Simulation summary

compound  space group  system  method  remark  result
AlIr  Pm-3m, No. 221  P diffusing interstitially  PBEsol on rescaled r²SCAN geometries  not checked against measurements; the real crystal is probably full of vacancies, unlike this ideal one; the small cell strains the interstitial, raising its energy; the small cell strains the saddle, raising its energy  E_m (3D diffusion, without ZPE) 0.64 eV; migration energy E_m for three-dimensional diffusion including r2SCAN ZPE 0.62 eV
As_Si substitutional defect at the coincidence-site interface of tetragonal-phase MoSi2(110) and Ta-terminated WC-structured TaN(0001)  -  areal solute density 1/0.71 nm⁻², commensurate 4:9 surface cells, θ = 0.1°, ε(TaN) = 2.8%, 2.5%  DFT-PBEsol  the same calculation in r2SCAN missed its lab check; an idealized interface, with no sites tried inside the TaN; the conductor would break within itself first  solute-induced change in the work of separation per solute atom in the Rice-Wang model, solute on the TaN side after fracture (negative = embrittling) -1.83 eV
α-cristobalite SiO2(101) with 4.9 single silanols per nm²  -  adsorbed product of the step O-Hf(C5H5)(NMe2)2* + HCOOH → O-Hf(C5H5)(NMe2)(O2CH)* + HNMe2 (earlier: HfCp(NMe2)3 binds at O-H and loses NMe2 as HNMe2), coverage 0.61 per nm²  r²SCAN on r²SCAN+rVV10 geometries  the product may have lower forms  adsorbate-induced VL shift vs. the surface before adsorption -0.49 eV
4-layer stack of H-MoTe2 in AbA BcB CbC BaB stacking  -  sites labeled bottom to top, uppercase for anions and lowercase for cations  rev-vdW-DF2 with spin-orbit coupling  not checked against measurements  layer 1 character of the conduction-band minimum (bottom layer = 1) 20 %; layer 2 character of the conduction-band minimum (bottom layer = 1) 38 %; layer 3 character of the conduction-band minimum (bottom layer = 1) 34 %; layer 4 character of the conduction-band minimum (bottom layer = 1) 9 %
dissociation of SiClI* into SiI* and Cl* on the Si-terminated TiSi(210) surface (lattice parameters b < c < a)  -  -  rev-vdW-DF2  this method missed its lab check  transition-state energy relative to the adsorbed reactant 0.20 eV
the gas-phase reaction BMe3(NHMe2) → BMe3 + HNMe2  -  -  r²SCAN-D4//PBE0-D3(BJ)  this method missed its lab check  reaction enthalpy for bond cleavage at 298 K 74.2 kJ/mol
gaseous NiFCl⁺  -  quartet, cation of: chlorofluoronickel  ωB97M-V//ωB97X-D3(BJ)  the doublet is spin-contaminated, so the true gap may differ much; a ground state's spin is unsure  doublet–quartet electronic energy gap (E_D − E_Q) 0.14 eV
a-Si3N4 with 4.3 NH2/nm² and 4.3 NH/nm²  -  bis(ethylcyclopentadienyl)ruthenium adsorbed on a full inhibitor layer of dichlorodimethylsilane (bound by SiMe2Cl2 + H* → SiC2H6Cl* + HCl; 2.6 per nm²), less one molecule per cell,, 1.16 nm² periodic slab model  transition-state theory on r²SCAN+rVV10  not checked against measurements; one patch of a glass that a learned potential made; the slab has a lower form; with estimated vibrations  molecular desorption activation energy from the local Arrhenius slope at 250 °C 0.81 eV; lg(A/s⁻¹) for desorption of the undissociated molecule, T = 250 °C 18.2; log10 of the molecular desorption rate constant in s⁻¹ at 150 °C 8.5; log10 of the molecular desorption rate constant in s⁻¹ at 250 °C 10.4; log10 of the molecular desorption rate constant in s⁻¹ at 350 °C 11.7
Pca2₁ HfO2 with 12.5% Y on cation sites, compensated by vacancies on 3.12% of O sites  -  stress-free, one Hf28Y4O62 SQS, most favourable unconstrained ferroelectric reversal path identified in a cell of 32 f.u.  HSE06 on r²SCAN+rVV10 geometries  not checked against measurements; its saddle is one of uniform reversal  energy barrier for polarization reversal 32.6 meV per formula unit
gas-phase ion-pair formation e⁻ + SiHMe → SiMe⁺ + H⁻ + e⁻  -  -  r²SCAN-D4//ωB97X-D3(BJ)  not checked against measurements  thermodynamic energy threshold E_thr at 0 K 9.57 eV
hexagonal GaN  -  nearest-neighbor v_{Ga}–F_{N} pair, defect charge +1, total spin 1, approximate point group Cs  PBEsol on HSE06 geometries  the ground state is unsure  total net spin on fluorine atoms 0.00 electrons; total net spin on gallium atoms 0.01 electrons; total net spin on nitrogen atoms 1.99 electrons
H-terminated Si(111) (one H per surface Si atom)  -  etch step (*Si)GeH2F + HF(g) + H2O(g) → *SiH + GeH2F2(g) + H2O(g) (HF breaking the last Ge-Si back bond, with H2O as the proton's relay), lateral cell size: 1.15 nm²  transition-state theory on rev-vdW-DF2//r²SCAN+rVV10  r2SCAN+rVV10 missed its lab check on barriers  log base 10 of the per-second reaction rate constant of the adsorbed species at 25 °C -18.6; log base 10 of the per-second reaction rate constant of the adsorbed species at 250 °C -6.2; log base 10 of the per-second reaction rate constant of the adsorbed species at 600 °C 0.4
Al2Pt  Fm-3m, No. 225  brittle cleavage parallel to the (100) crystallographic plane, fluorite structure, cleaved between atomic planes 1.47 Å apart, one face Pt-terminated and the other Al-terminated  DFT-r2SCAN  -  decohesion energy without relaxation at a separation of 0.15 Å beyond the equilibrium interplanar spacing 0.083 J m-2; decohesion energy without relaxation at a separation of 0.3 Å beyond the equilibrium interplanar spacing 0.292 J m-2; decohesion energy without relaxation at a separation of 0.45 Å beyond the equilibrium interplanar spacing 0.579 J m-2; decohesion energy without relaxation at a separation of 0.6 Å beyond the equilibrium interplanar spacing 0.908 J m-2; decohesion energy without relaxation at a separation of 0.7 Å beyond the equilibrium interplanar spacing 1.137 J m-2; decohesion energy without relaxation at a separation of 0.8 Å beyond the equilibrium interplanar spacing 1.366 J m-2
stack of 5 WSe2 monolayers arranged as AbA BaB AcA CbC BcB  -  sites labeled bottom to top, uppercase for anions and lowercase for cations  r²SCAN+rVV10  -  a (constrained to the monolayer lattice constant a_ML) 3.303 Å
HfO2  Pca21, No. 29  Pd_{i}  DFT-r2SCAN  the spin is unsure; a lower state may be missing  unpaired electron count at charge +4 0.0; unpaired electron count at charge +2 0.0; unpaired electron count at charge +1 1; unpaired electron count at charge 0 0.0; unpaired electron count at charge -2 0.0; unpaired electron count at charge -3 1
non-polar Pbcn phase of Hf0.5Zr0.5O2  -  epitaxially strained to the (001) plane of the polar phase at -2% biaxial strain, in its own lowest-energy orientation, single Hf16Zr16O64 SQS  r²SCAN+rVV10  not checked against measurements  relative energy (polar Pca2_1 film = 0) 51.8 meV per formula unit
free pair of neutral sulfur and scandium atoms  -  lowest-lying electronic state obtained  scalar-relativistic r²SCAN  -  highest occupied orbital eigenvalue ε_H at 0.45 Å -2.31 eV; highest occupied orbital eigenvalue ε_H at 0.5 Å -2.75 eV; highest occupied orbital eigenvalue ε_H at 0.6 Å -4.50 eV; highest occupied orbital eigenvalue ε_H at 0.7 Å -5.15 eV; highest occupied orbital eigenvalue ε_H at 0.8 Å -3.77 eV; highest occupied orbital eigenvalue ε_H at 0.9 Å -3.34 eV
nitrogen outdiffusion at the rhodium (111) surface  -  6 N adatoms per cell (10.6 nm⁻²), the most weakly bound one resurfacing from its preferred site at most 2.15 Å deep to its preferred surface site while the rest remain adsorbed  rev-vdW-DF2  not checked against measurements; the saddle leads to a state with a displaced host atom  ZPE-uncorrected overall barrier 1.14 eV; zero-point energy (ZPE) contribution to the activation barrier -0.03 eV; attempt frequency at 300 °C 8.9e+12 s⁻¹
gaseous ZnH(NMe2)  -  name: (dimethylamido)hydridozinc  ωB97M-V//ωB97X-D3(BJ)  not checked against measurements  vertical ionization potential 7.73 eV; adiabatic ionization potential 7.54 eV
gas-phase dissociation MoCl3(OEt)⁺ → MoCl3 + OEt⁺ (rearranged)  -  -  ωB97M-V//ωB97X-D3(BJ)  not checked against measurements  ΔE_diss(0 K) 1.39 eV
gas-phase reaction Fe(Me-amd)2 + H2O → Fe(OH)(Me-amd) + HMe-amd  -  Me-amd: N,N'-dimethylacetamidinato  r²SCAN-D4//PBE0-D3(BJ)  not checked against measurements; a ground state's spin is unsure  reaction enthalpy at 298 K 26.8 kJ/mol
Mo((CH3)3CN)2(N(CH3)2)2 adsorbed on Mo(110) precovered with 4.6 NH per nm²  -  1.75 nm² cell  optB88-vdW//rev-vdW-DF2  the same calculation in rev-vdW-DF2 missed its lab check on clean surfaces  adsorption energy, with more negative values meaning stronger binding -3.57 eV; coverage-induced change in adsorption energy from the clean surface (positive if weaker) 1.11 eV
dissociation of adsorbed HCHO into HCO* and H* on Si-terminated t-MoSi2(112) (tetragonal)  -  -  rev-vdW-DF2  this method missed its lab check  transition-state energy relative to the adsorbed reactant 1.14 eV; transition-state energy relative to the gas-phase reactant -0.65 eV
gas-phase dissociative ionization e⁻ + HiPr-amd → iPr-amd + H⁺ + 2 e⁻  -  parent molecule: N,N'-diisopropylacetamidine  B2GP-PLYP-D3(BJ)//ωB97X-D3(BJ)  this method's mean absolute error is over its lab check's limit  thermodynamic energy threshold E_thr at 0 K 17.68 eV